Calculated properties

| Crystal | Space group | System | Functional | Remark | Result |
|---|---|---|---|---|---|
| Cd2SeS | P2_13 | - | the study of doping limits (r²SCAN+rVV10, against HSE06's band edges) | - | p-type Fermi level limit above Ev -0.18 eV; n-type pinning energy below the CBM -1.17 eV |
| Dy6Ni16Ge7 | Fm-3m | H interstitial defect (H_i) | DFT-r2SCAN | 4f moments left out | binding energy of a single interstitial H atom 1.26 eV; relaxation volume of one H interstitial -1.3 Å^3; total magnetic moment of the cell with one extra H atom relative to the pristine cell 0.00 μB |